First-principles data

Calculations on V6GaNi [P-4m2, tetragonal] (superlattice, 2/2 stacking) with PET-OMat-S (machine-learned potential) yield a cell volume per atom of 13.2 Å3/atom.
With r2SCAN+D3(BJ), we obtain for Ti2AlO [P63/mmc, hexagonal] a D(E) averaged from about 0.4 eV below to about 0.4 eV above EF of 0.563 states/eV per atom.
Calculations on Mo4Fe [I4/m, tetragonal] with DFT (PBEsol) yield a ΔHf of 0.12 eV atom⁻¹.
With DFT (r2SCAN), we obtain for Ti4InPb [C2/m, monoclinic] (superlattice, 2/2 stacking) a ΔHf of -0.16 eV atom⁻¹.